First-principles data

With DD-PBE0 on HSE06 geometries, we obtain for a Zn atom occupying a Si lattice site in 3C-SiC (F4̄3m, no. 216) (3C polytype, charge 0, spin 1, about C3v symmetry) a sum of C atomic spin populations of 1.75 electrons, a sum of Si atomic spin populations of 0.10 electrons and a sum of Zn atomic spin populations of 0.16 electrons.